Crystal, Symmetry, Method, Remark, Net moment [μB/atom]
orthorhombic inverse perovskite Ca3GeO, "Pnma, no. 62", DFT (PBE), -, 0.00
Nb2Mn4Si5, "Ibam, no. 72", r2SCAN meta-GGA, -, 0.00
rubidium selenide, "P-62m, no. 189", r2SCAN+rVV10, -, 0.00
YPaBr8, P2/c, r2SCAN+rVV10, -, 0.00
PtIn6Ga2O8, "Fm-3m, no. 225", r2SCAN+rVV10, -, 0.00
Nd2Co2SiC, "Immm, no. 71", DFT (PBE), 4f moments left out, 0.00
ErBr3, P-31m, r2SCAN+rVV10, 4f moments left out, 0.00
Ca2NiGe, "Cmcm, no. 63", r2SCAN meta-GGA, -, 0.00
HoAuIn, "P-62m, no. 189", r2SCAN meta-GGA, 4f moments left out, 0.00
CaEu2F6, "P-62m, no. 189", r2SCAN meta-GGA, -, 1.56
CoTl8O, "R-3m, no. 166", r2SCAN meta-GGA, -, 0.00
magnesite (magnesium carbonate), "R-3c, no. 167", r2SCAN+U, -, 0.00
LaPt3Si2, P6/mmm, r2SCAN meta-GGA, -, 0.00
TlAlTi2O6, "Cmcm, no. 63", r2SCAN+rVV10, -, 0.00
Rb2AgNbS4, "I-4, no. 82", r2SCAN meta-GGA, -, 0.00
ZrPtSn, F-43m, r2SCAN meta-GGA, -, 0.00
lithium hexafluoroferrate, "R3, no. 146", r2SCAN+U, the magnetic order is undecided, 0.00
K2VF6, "C2/m, no. 12", r2SCAN+U, the magnetic order is undecided, 0.11
Sb8Te3, R-3m, DFT (PBE), -, 0.00
CsAgCu2Te2, C2/m, r2SCAN+rVV10, -, 0.00
Sb4Si3S12, "R3, no. 146", r2SCAN meta-GGA, -, 0.00
MS2-lithium monoboride, -, r2SCAN meta-GGA, -, 0.00
Ba4Co2Fe2O11, R-3m, r2SCAN meta-GGA, -, 0.00
K4PtTe4, "Pmmm, no. 47", optB86b-vdW, -, 0.00
K4IrO5, "P-1, no. 2", r2SCAN meta-GGA, -, 0.00
Ca3Al6(BO3)8, "R32, no. 155", r2SCAN meta-GGA, -, 0.00
CaNiIn2, "Cmcm, no. 63", r2SCAN meta-GGA, -, 0.00
La2LuAlO6, "C2/m, no. 12", HSE06 hybrid DFT, -, 0.00
calcium silicon nitride, "P41212, no. 92", r2SCAN meta-GGA, -, 0.00
β-gallium nitride, -, r2SCANh, -, 0.00
Mn5Ga2Cl12, "Pm, no. 6", r2SCAN+U+rVV10, the magnetic order is undecided, 1.32
In6TeO12, "R-3, no. 148", r2SCAN meta-GGA, -, 0.00